monoclinic HfO2 (space group P21/c), Sr on Hf's site, net spin 1 μB at charge +1 and 0 μB at charge 0, in a metastable form at charge 0 / DFT (r2SCAN) (remark: such values missed their lab check) / ħΩ (charge +1, +1/0 configuration coordinate) 26 meV / lattice relaxation energy in charge state 0, starting from the relaxed structure of charge state +1 1.26 eV / Huang–Rhys factor in charge state 0, starting from the geometry of charge state +1 34 / ħΩ (charge 0, +1/0 configuration coordinate) 32 meV / 0 K emission peak width (FWHM) for capture of a CBM electron by the +1 charge state 0.61 eV